Computed values

[harmonic transition-state theory on optB88-vdW//rev-vdW-DF2] reaction Mo(HN(CH3)2)(N(CH3)2)N* → Mo(N(CH3)2)N* + HN(CH3)2* on Mo/N-terminated β-Mo2N(001) (remark: the same calculation in rev-vdW-DF2 missed its lab check on barriers): base-10 logarithm of the forward reaction rate constant in s⁻¹ at 200 °C = 2.9, base-10 logarithm of the forward reaction rate constant in s⁻¹ at 300 °C = 4.8, base-10 logarithm of the forward reaction rate constant in s⁻¹ at 400 °C = 6.1, log10 of the reverse rate coefficient in s⁻¹ per surface site at 300 °C, for unit coverages of the reacting species = 3.3
[harmonic transition-state theory on RPBE//rev-vdW-DF2] conversion of adsorbed CH3C(CH2)NC(CH3)NC(CH2)CH2 and adsorbed oxygen into adsorbed CH3C(CH)NC(CH3)NC(CH2)CH2 and adsorbed OH on Cu(111): log10 of the forward rate coefficient in s⁻¹ per surface site at 200 °C, for unit coverages of the reactants = 6.3, log10 of the forward rate coefficient in s⁻¹ per surface site at 300 °C, for unit coverages of the reactants = 7.4, log10 of the forward rate coefficient in s⁻¹ per surface site at 400 °C, for unit coverages of the reactants = 8.2, log10 of the reverse rate coefficient in s⁻¹ per surface site at 300 °C, for unit coverages of the reacting species = 5.8
[harmonic transition-state theory on rev-vdW-DF2] MoOCl4* → MoOCl3* + Cl* on the Si-terminated Mo3Si(110) surface (remark: this method missed its lab check on barriers): base-10 logarithm of the forward reaction rate constant in s⁻¹ at 200 °C = 11.8, base-10 logarithm of the forward reaction rate constant in s⁻¹ at 300 °C = 11.9, base-10 logarithm of the forward reaction rate constant in s⁻¹ at 400 °C = 12.0, log10 of the reverse rate coefficient in s⁻¹ per surface site at 300 °C, for unit coverages of the reacting species = 7.8, log10 of the reactive sticking probability at 300 °C = 0.0
[harmonic transition-state theory on rev-vdW-DF2] CH2NH(ads) → CHNH(ads) + H(ads) on the Ru(0001) surface (remark: this method missed its lab check on barriers): base-10 logarithm of the forward reaction rate constant in s⁻¹ at 200 °C = 12.8, base-10 logarithm of the forward reaction rate constant in s⁻¹ at 300 °C = 12.9, base-10 logarithm of the forward reaction rate constant in s⁻¹ at 400 °C = 13.0, log10 of the reverse rate coefficient in s⁻¹ per surface site at 300 °C, for unit coverages of the reacting species = 7.7, log10 of the reactive sticking probability at 300 °C = 0.0
[harmonic transition-state theory on r2SCAN+rVV10//rev-vdW-DF2] the reaction Ni(CH3CH(CH3)NC(CH2)NCH(CH3)CH3)* → Ni* + CH3CH(CH3)NC(CH2)NCH(CH3)CH3* on Si-terminated NiSi2(111) (remark: the same calculation in rev-vdW-DF2 missed its lab check on barriers; no saddle was found on the path): base-10 logarithm of the forward reaction rate constant in s⁻¹ at 200 °C = 11.0, base-10 logarithm of the forward reaction rate constant in s⁻¹ at 300 °C = 11.6, base-10 logarithm of the forward reaction rate constant in s⁻¹ at 400 °C = 12.0, log10 of the reverse rate coefficient in s⁻¹ per surface site at 300 °C, for unit coverages of the reacting species = 8.3
[harmonic transition-state theory on r2SCAN+rVV10//rev-vdW-DF2] CH3CHCH(ads) → CH3CCH(ads) + H(ads) on the Rh(211) surface (remark: the same calculation in rev-vdW-DF2 missed its lab check on barriers; the slab's lower magnetic state isn't used): base-10 logarithm of the forward reaction rate constant in s⁻¹ at 200 °C = 11.4, base-10 logarithm of the forward reaction rate constant in s⁻¹ at 300 °C = 11.6, base-10 logarithm of the forward reaction rate constant in s⁻¹ at 400 °C = 11.8, log10 of the reverse rate coefficient in s⁻¹ per surface site at 300 °C, for unit coverages of the reacting species = 4.7
[harmonic transition-state theory on RPBE//rev-vdW-DF2] dissociation of adsorbed AlH2(Me-amd) into adsorbed AlH2 and adsorbed Me-amd on Ni(111), Me-amd: N,N'-dimethylacetamidinate (remark: a reactant or product has no intact minimum; further bonds break past the saddle): base-10 logarithm of the forward reaction rate constant in s⁻¹ at 200 °C = 0.1, base-10 logarithm of the forward reaction rate constant in s⁻¹ at 300 °C = 2.4, base-10 logarithm of the forward reaction rate constant in s⁻¹ at 400 °C = 4.0, log10 of the reactive sticking probability at 300 °C = -11.8
[harmonic transition-state theory on optB88-vdW//rev-vdW-DF2] dissociation of adsorbed Mo(cyclo[CCHCHCHCHCH])(CO)3 into Mo(CO)3* and cyclo[CCHCHCHCHCH]* on Mo(110) (remark: the same calculation in rev-vdW-DF2 missed its lab check on barriers): base-10 logarithm of the forward reaction rate constant in s⁻¹ at 200 °C = 6.9, base-10 logarithm of the forward reaction rate constant in s⁻¹ at 300 °C = 7.8, base-10 logarithm of the forward reaction rate constant in s⁻¹ at 400 °C = 8.4, log10 of the reverse rate coefficient in s⁻¹ per surface site at 300 °C, for unit coverages of the reacting species = 5.8
[harmonic transition-state theory on rev-vdW-DF2] elementary step C2H5* → C2H4* + H* on the Si-terminated (011) surface of IrSi (axes b < a < c) (remark: this method missed its lab check on barriers): base-10 logarithm of the forward reaction rate constant in s⁻¹ at 200 °C = 0.2, base-10 logarithm of the forward reaction rate constant in s⁻¹ at 300 °C = 2.4, base-10 logarithm of the forward reaction rate constant in s⁻¹ at 400 °C = 4.0, log10 of the reverse rate coefficient in s⁻¹ per surface site at 300 °C, for unit coverages of the reacting species = 6.5
[harmonic transition-state theory on rev-vdW-DF2] the reaction SiBrI* → SiBr* + I* on Si-terminated HfSi(210) (axes b < c < a) (remark: this method missed its lab check on barriers): base-10 logarithm of the forward reaction rate constant in s⁻¹ at 200 °C = 11.2, base-10 logarithm of the forward reaction rate constant in s⁻¹ at 300 °C = 11.4, base-10 logarithm of the forward reaction rate constant in s⁻¹ at 400 °C = 11.6, log10 of the reverse rate coefficient in s⁻¹ per surface site at 300 °C, for unit coverages of the reacting species = 10.7
[harmonic transition-state theory on RPBE//rev-vdW-DF2] the reaction cyclo[CH2CH2CH2CH2CH2CH2CH2CH]* → cyclo[CH2CH2CH2CH2CH2CH2CHCH]* + H* on Al-terminated θ-CuAl2(001): base-10 logarithm of the forward reaction rate constant in s⁻¹ at 200 °C = 2.1, base-10 logarithm of the forward reaction rate constant in s⁻¹ at 300 °C = 4.0, base-10 logarithm of the forward reaction rate constant in s⁻¹ at 400 °C = 5.4, log10 of the reverse rate coefficient in s⁻¹ per surface site at 300 °C, for unit coverages of the reacting species = 5.3
[harmonic transition-state theory on rev-vdW-DF2] reaction chd* → cyclo[CH2CHCHCHCHCH]* + H* on N/Ti-terminated TiN(100), chd: 1,3-cyclohexadiene (remark: this method missed its lab check on barriers): base-10 logarithm of the forward reaction rate constant in s⁻¹ at 200 °C = 2.9, base-10 logarithm of the forward reaction rate constant in s⁻¹ at 300 °C = 4.5, base-10 logarithm of the forward reaction rate constant in s⁻¹ at 400 °C = 5.7, log10 of the reverse rate coefficient in s⁻¹ per surface site at 300 °C, for unit coverages of the reacting species = 5.7, log10 of the reactive sticking probability at 300 °C = -5.7
[harmonic transition-state theory on RPBE//rev-vdW-DF2] scission of surface-bound CCHCHCC into surface-bound CHCHCC and a carbon adatom on the Al/Ir termination of IrAl(110) (remark: the barrier may be too low, as DFT didn't follow the whole path): base-10 logarithm of the forward reaction rate constant in s⁻¹ at 200 °C = -5.4, base-10 logarithm of the forward reaction rate constant in s⁻¹ at 300 °C = -2.2, base-10 logarithm of the forward reaction rate constant in s⁻¹ at 400 °C = 0.2, log10 of the reverse rate coefficient in s⁻¹ per surface site at 300 °C, for unit coverages of the reacting species = 7.0
[harmonic transition-state theory on RPBE//rev-vdW-DF2] reaction SiN(CH3)2* + H* → HN(CH3)2* + Si* on Si/Ti-terminated C54-TiSi2(131) (axes a < b < c): log10 of the forward rate coefficient in s⁻¹ per surface site at 200 °C, for unit coverages of the reactants = 3.3, log10 of the forward rate coefficient in s⁻¹ per surface site at 300 °C, for unit coverages of the reactants = 5.2, log10 of the forward rate coefficient in s⁻¹ per surface site at 400 °C, for unit coverages of the reactants = 6.5, log10 of the reverse rate coefficient in s⁻¹ per surface site at 300 °C, for unit coverages of the reacting species = 2.0
[harmonic transition-state theory on rev-vdW-DF2] splitting of Co(CO)3(NO)* into co-products Co(CO)3* and NO* on the (0001) face of cobalt (remark: this method missed its lab check on barriers; a ligand is bound by another atom than usual; it probably has a faster way to split): base-10 logarithm of the forward reaction rate constant in s⁻¹ at 200 °C = 10.6, base-10 logarithm of the forward reaction rate constant in s⁻¹ at 300 °C = 11.1, base-10 logarithm of the forward reaction rate constant in s⁻¹ at 400 °C = 11.4, log10 of the reverse rate coefficient in s⁻¹ per surface site at 300 °C, for unit coverages of the reacting species = 8.1
[harmonic transition-state theory on r2SCAN+rVV10//rev-vdW-DF2] cleavage of hydrogen from surface-bound Si3H8, with SiH3SiHSiH3 and H both staying adsorbed, on tetragonal MoSi2(112) terminated by silicon (remark: the same calculation in rev-vdW-DF2 missed its lab check on barriers): base-10 logarithm of the forward reaction rate constant in s⁻¹ at 200 °C = 9.1, base-10 logarithm of the forward reaction rate constant in s⁻¹ at 300 °C = 9.6, base-10 logarithm of the forward reaction rate constant in s⁻¹ at 400 °C = 10.0, log10 of the reverse rate coefficient in s⁻¹ per surface site at 300 °C, for unit coverages of the reacting species = -2.0, log10 of the reactive sticking probability at 300 °C = -2.5
[harmonic transition-state theory on rev-vdW-DF2] *CHCHNH → *CHCHN + *H on the Al/Ni-terminated NiAl(110) facet (remark: this method missed its lab check on barriers): base-10 logarithm of the forward reaction rate constant in s⁻¹ at 200 °C = 0.6, base-10 logarithm of the forward reaction rate constant in s⁻¹ at 300 °C = 2.7, base-10 logarithm of the forward reaction rate constant in s⁻¹ at 400 °C = 4.3, log10 of the reverse rate coefficient in s⁻¹ per surface site at 300 °C, for unit coverages of the reacting species = 3.5
[harmonic transition-state theory on r2SCAN+rVV10//rev-vdW-DF2] elementary step CH3NCH* → CH3NC* + H* on the Ru/Si-terminated (110) surface of RuSi in the CsCl structure type (remark: the same calculation in rev-vdW-DF2 missed its lab check on barriers): base-10 logarithm of the forward reaction rate constant in s⁻¹ at 200 °C = 4.5, base-10 logarithm of the forward reaction rate constant in s⁻¹ at 300 °C = 6.0, base-10 logarithm of the forward reaction rate constant in s⁻¹ at 400 °C = 7.0, log10 of the reverse rate coefficient in s⁻¹ per surface site at 300 °C, for unit coverages of the reacting species = 3.7
[harmonic transition-state theory on rev-vdW-DF2] elementary step SiF3CH3* → SiF2CH3* + F* on the Si-terminated (011) surface of PtSi (axes b < a < c) (remark: this method missed its lab check on barriers): base-10 logarithm of the forward reaction rate constant in s⁻¹ at 200 °C = 1.6, base-10 logarithm of the forward reaction rate constant in s⁻¹ at 300 °C = 3.4, base-10 logarithm of the forward reaction rate constant in s⁻¹ at 400 °C = 4.7, log10 of the reverse rate coefficient in s⁻¹ per surface site at 300 °C, for unit coverages of the reacting species = -4.2, log10 of the reactive sticking probability at 300 °C = -9.8
[harmonic transition-state theory on rev-vdW-DF2] dissociation of adsorbed cyclo[CH2CH2CH2CHCH] into cyclo[CH2CH2CHCHCH]* and H* on Al/Co-terminated CoAl(110) (remark: this method missed its lab check on barriers): base-10 logarithm of the forward reaction rate constant in s⁻¹ at 200 °C = 9.1, base-10 logarithm of the forward reaction rate constant in s⁻¹ at 300 °C = 9.8, base-10 logarithm of the forward reaction rate constant in s⁻¹ at 400 °C = 10.4, log10 of the reverse rate coefficient in s⁻¹ per surface site at 300 °C, for unit coverages of the reacting species = 6.7, log10 of the reactive sticking probability at 300 °C = 0.0
[harmonic transition-state theory on r2SCAN+rVV10//rev-vdW-DF2] C6H6* + O* → cyclo[CCHCHCHCHCH]* + OH* on the W(110) surface (remark: the same calculation in rev-vdW-DF2 missed its lab check on barriers): log10 of the forward rate coefficient in s⁻¹ per surface site at 200 °C, for unit coverages of the reactants = -3.1, log10 of the forward rate coefficient in s⁻¹ per surface site at 300 °C, for unit coverages of the reactants = -0.3, log10 of the forward rate coefficient in s⁻¹ per surface site at 400 °C, for unit coverages of the reactants = 1.7, log10 of the reverse rate coefficient in s⁻¹ per surface site at 300 °C, for unit coverages of the reacting species = 11.0
[harmonic transition-state theory on RPBE//rev-vdW-DF2] surface reaction C5H5* + O* → cyclo[CCHCHCHCH]* + OH* over Ir(111): log10 of the forward rate coefficient in s⁻¹ per surface site at 200 °C, for unit coverages of the reactants = -3.5, log10 of the forward rate coefficient in s⁻¹ per surface site at 300 °C, for unit coverages of the reactants = -0.5, log10 of the forward rate coefficient in s⁻¹ per surface site at 400 °C, for unit coverages of the reactants = 1.5, log10 of the reverse rate coefficient in s⁻¹ per surface site at 300 °C, for unit coverages of the reacting species = 6.6
[harmonic transition-state theory on r2SCAN+rVV10//rev-vdW-DF2] CH2* → CH* + H* on the Al-terminated Al3Ta(110) surface (remark: the same calculation in rev-vdW-DF2 missed its lab check on barriers): base-10 logarithm of the forward reaction rate constant in s⁻¹ at 200 °C = 4.8, base-10 logarithm of the forward reaction rate constant in s⁻¹ at 300 °C = 6.3, base-10 logarithm of the forward reaction rate constant in s⁻¹ at 400 °C = 7.4, log10 of the reverse rate coefficient in s⁻¹ per surface site at 300 °C, for unit coverages of the reacting species = 11.4